Simulation summary

[ωB97X-D3(BJ)] pre-reaction complex for the gas-phase abstraction reaction NbCl5 + CH3 → NbCl4 + CH3Cl, calculated as a doublet: entropy change from the isolated reactants at 298 K and 1 bar = -111.6 J/(mol K), Nb–C bond length (additional bond between the reactants) = 2.85 Å, MBO of the extra Nb–C bond between the two reactants = 0.36, total Hirshfeld charge of the reactant 1 fragment = -0.10 e, total spin population on the atoms of the first reactant = 0.21
[ωB97X-D3(BJ)] reactant complex of the gas-phase insertion TiCpCl3 + SiCl2 → Ti(SiCl3)CpCl2, singlet spin state: entropy change from the isolated reactants at 298 K and 1 bar = -177.6 J/(mol K), total Hirshfeld charge of the reactant 1 fragment = 0.13 e
[ωB97X-D3(BJ)] the reactant complex of the gas-phase reaction MoO2Br2 + Si(OCH3)(OSiH3)3 → MoO2(CH3O)Br + SiBr(OSiH3)3, singlet; second reactant: a molecular model of a methoxy group; surface modeled: silica: entropy change from the isolated reactants at 298 K and 1 bar = -225.4 J/(mol K), Mo–O bond length (additional bond between the reactants) = 2.41 Å, MBO of the extra Mo–O bond between the two reactants = 0.17, total Hirshfeld charge of the reactant 1 fragment = -0.13 e
[ωB97X-D3(BJ)] intermediate of the gas-phase reaction Hf(N(CH3)2)3Cp + SiH(NH2)3 → HfH(N(CH3)2)2Cp + Si(NH2)3(N(CH3)2), singlet, with both the old and the new bonds; second reactant: a molecular model of a hydride on nitride; surface modeled: silicon nitride: entropy change from the isolated reactants at 298 K and 1 bar = -247.1 J/(mol K), Hf–N bond length (additional bond between the reactants) = 2.39 Å, MBO of the extra Hf–N bond between the two reactants = 0.47, Hf–Si bond length (additional bond between the reactants) = 2.88 Å, MBO of the extra Hf–Si bond between the two reactants = 0.25, total Hirshfeld charge of the reactant 1 fragment = -0.01 e
[ωB97X-D3(BJ)] pre-reaction complex for the gas-phase abstraction reaction WO2Cl2 + CH3 → WO2Cl + CH3Cl, calculated as a doublet: entropy change from the isolated reactants at 298 K and 1 bar = -126.2 J/(mol K), W–C bond length (additional bond between the reactants) = 2.79 Å, MBO of the extra W–C bond between the two reactants = 0.29, total Hirshfeld charge of the reactant 1 fragment = -0.12 e, total spin population on the atoms of the first reactant = 0.22
[ωB97X-D3(BJ)] reactant complex of the gas-phase abstraction Pt(CH3)2(cod) + Cl → Pt(cyclo[CH2CH2CHCHCH2CHCHCH])(CH3)2 + HCl, doublet; cod: 1,5-cyclooctadiene: entropy change from the isolated reactants at 298 K and 1 bar = -118.0 J/(mol K), Pt–Cl bond length (additional bond between the reactants) = 2.46 Å, MBO of the extra Pt–Cl bond between the two reactants = 0.77, total Hirshfeld charge of the reactant 1 fragment = 0.32 e, total spin population on the atoms of the first reactant = 0.71
[ωB97X-D3(BJ)] reactant complex of the gas-phase reaction Al(CH3CH(CH3)O)(CH3)2 + cyclo[OSiH2OSiH2] → Al(OSiH2OSiH2OCH(CH3)2)(CH3)2, singlet; second reactant: a molecular model of a siloxane ring of two Si; surface modeled: silica: entropy change from the isolated reactants at 298 K and 1 bar = -194.9 J/(mol K), Al–Si bond length (additional bond between the reactants) = 2.72 Å, MBO of the extra Al–Si bond between the two reactants = 0.18, Al–H bond length (additional bond between the reactants) = 1.70 Å, MBO of the extra Al–H bond between the two reactants = 0.49, total Hirshfeld charge of the reactant 1 fragment = 0.16 e
[ωB97X-D3(BJ)] intermediate of the gas-phase reaction MoO2Br2 + Si(NH2)3 → MoO2Br + SiBr(NH2)3, doublet, with both the old and the new bonds; second reactant: a molecular model of a K centre, which is a threefold Si with an unpaired electron; surface modeled: silicon nitride: entropy change from the isolated reactants at 298 K and 1 bar = -168.3 J/(mol K), total Hirshfeld charge of the reactant 1 fragment = -0.37 e, total spin population on the atoms of the first reactant = 0.97
[ωB97X-D3(BJ)] reactant complex of the gas-phase ligand exchange Ru(C2H5)Cp(CO)2 + AlH(CH3)2 → RuHCp(CO)2 + Al(C2H5)(CH3)2, singlet spin state: entropy change from the isolated reactants at 298 K and 1 bar = -190.4 J/(mol K), total Hirshfeld charge of the reactant 1 fragment = 0.22 e
[ωB97X-D3(BJ)] reactant complex of the gas-phase protolysis Ru(EtCp)(dmpd) + HCl → Ru(EtCp)Cl + Hdmpd, singlet; Hdmpd: 2,4-dimethyl-1,3-pentadiene, dmpd: 2,4-dimethylpentadienyl: entropy change from the isolated reactants at 298 K and 1 bar = -134.6 J/(mol K), total Hirshfeld charge of the reactant 1 fragment = 0.08 e
[ωB97X-D3(BJ)] the product complex of the gas-phase ligand exchange SiHCl3 + Al(C2H5)3 → SiHCl2CH2CH3 + Al(C2H5)2Cl, singlet: entropy change from the isolated reactants at 298 K and 1 bar = -171.1 J/(mol K), Cl–Al bond length (additional bond between the reactants) = 2.54 Å, MBO of the extra Cl–Al bond between the two reactants = 0.34, total Hirshfeld charge of the reactant 1 fragment = -0.02 e
[ωB97X-D3(BJ)] product complex of the gas-phase reaction Hf(CH3)2Cp2 + SiH(OSiH3)3 → Hf(Si(OSiH3)3)(CH3)2Cp + CpH, singlet; second reactant: a molecular model of a hydride; surface modeled: silica: entropy change from the isolated reactants at 298 K and 1 bar = -169.5 J/(mol K), total Hirshfeld charge of the reactant 1 fragment = 0.26 e
[ωB97X-D3(BJ)] product complex of the gas-phase silylation Rh(EtCp)(CO)2 + SiH4 → Rh(SiH3)(CO)2 + EtCpH, singlet; EtCpH: 1-ethylcyclopentadiene: entropy change from the isolated reactants at 298 K and 1 bar = -160.5 J/(mol K), total Hirshfeld charge of the reactant 1 fragment = 0.15 e
[ωB97X-D3(BJ)] reactant complex (RC) of the oxidative addition Ru(CO)4(g) + SiH2Cl2(g) → RuH(SiHCl2)(CO)4(g), singlet spin state: entropy change from the isolated reactants at 298 K and 1 bar = -161.5 J/(mol K), Ru–Cl bond length (additional bond between the reactants) = 2.62 Å, MBO of the extra Ru–Cl bond between the two reactants = 0.33, total Hirshfeld charge of the reactant 1 fragment = -0.10 e
[ωB97X-D3(BJ)] product-side complex on the gas-phase ligand-exchange pathway from TiF4 + AlCl3 to TiClF3 + AlCl2F, singlet spin state: entropy change from the isolated reactants at 298 K and 1 bar = -153.5 J/(mol K), F–Al bond length (additional bond between the reactants) = 1.78 Å, MBO of the extra F–Al bond between the two reactants = 0.66, total Hirshfeld charge of the reactant 1 fragment = -0.05 e
[ωB97X-D3(BJ)] reactant complex (RC) of the oxidative addition W(CO)5(g) + N2H4(g) → W(NH2)2(CO)5(g), singlet spin state: entropy change from the isolated reactants at 298 K and 1 bar = -152.2 J/(mol K), total Hirshfeld charge of the reactant 1 fragment = -0.25 e
[ωB97X-D3(BJ)] pre-reaction complex of the gas-phase protolysis RuCl4 + CH3OH → Ru(CH3O)Cl3 + HCl, singlet spin state (remark: a ground state's spin is unsure): entropy change from the isolated reactants at 298 K and 1 bar = -149.0 J/(mol K)
[ωB97X-D3(BJ)] product complex for the gas-phase abstraction reaction NbF5 + CH3 → NbF4 + CH3F, calculated as a doublet: entropy change from the isolated reactants at 298 K and 1 bar = -103.2 J/(mol K), total Hirshfeld charge of the reactant 1 fragment = -0.23 e, total spin population on the atoms of the first reactant = 1.00
[ωB97X-D3(BJ)] product complex of the gas-phase silylation Cu(acac)2 + SiH4 → Cu(SiH3)(acac) + Hacac, doublet; Hacac: acetylacetone (enol), acac: acetylacetonate: entropy change from the isolated reactants at 298 K and 1 bar = -107.6 J/(mol K), total Hirshfeld charge of the reactant 1 fragment = 0.10 e, total spin population on the atoms of the first reactant = 0.72
[ωB97X-D3(BJ)] precursor complex in the gas-phase ligand metathesis of IrF6 with Al(C2H5)3 giving Ir(C2H5)F5 and Al(C2H5)2F, total spin 3/2: entropy change from the isolated reactants at 298 K and 1 bar = -147.4 J/(mol K), F–Al bond length (additional bond between the reactants) = 1.96 Å, MBO of the extra F–Al bond between the two reactants = 0.43, total Hirshfeld charge of the reactant 1 fragment = -0.22 e, total spin population on the atoms of the first reactant = 2.01
[ωB97X-D3(BJ)] precursor complex in the gas-phase ligand metathesis of WOF4 with AlH3 giving WH(O)F3 and AlH2F, singlet spin state: entropy change from the isolated reactants at 298 K and 1 bar = -144.6 J/(mol K), W–Al bond length (additional bond between the reactants) = 2.83 Å, MBO of the extra W–Al bond between the two reactants = 0.24, O–Al bond length (additional bond between the reactants) = 1.85 Å, MBO of the extra O–Al bond between the two reactants = 0.64, total Hirshfeld charge of the reactant 1 fragment = -0.07 e
[ωB97X-D3(BJ)] the reactant complex of the gas-phase ligand exchange Pt(MeCp)(CH3)3 + AlH3 → PtH(MeCp)(CH3)2 + AlH2(CH3), singlet: entropy change from the isolated reactants at 298 K and 1 bar = -171.9 J/(mol K), Pt–Al bond length (additional bond between the reactants) = 2.85 Å, MBO of the extra Pt–Al bond between the two reactants = 0.23, r(C-Al) for the shorter additional inter-reactant bond = 2.10 Å, Mayer BO (C-Al, shorter additional reactant–reactant bond) = 0.57, d(C–Al) of the longer extra bond linking the two reactants = 2.71 Å
[ωB97X-D3(BJ)] product complex of the gas-phase reaction Hf(CH3)2Cp2 + Si(O)(OSiH3)3 → Hf(CH2)(CH3)Cp2 + Si(OH)(OSiH3)3, doublet; second reactant: a molecular model of a non-bridging oxygen, which is an Si-O radical; surface modeled: silica: entropy change from the isolated reactants at 298 K and 1 bar = -208.1 J/(mol K), total Hirshfeld charge of the reactant 1 fragment = 0.22 e, total spin population on the atoms of the first reactant = 0.95
[ωB97X-D3(BJ)] intermediate in the gas-phase ligand-exchange reaction B(CH3)3 + BH3 → BH(CH3)2 + BH2CH3, singlet, both breaking and forming bonds present: entropy change from the isolated reactants at 298 K and 1 bar = -161.4 J/(mol K), boron–boron distance for the additional bond joining the two reactants = 1.80 Å, Mayer bond order of the additional B–B bond between the two reactants = 0.34, total Hirshfeld charge of the reactant 1 fragment = 0.10 e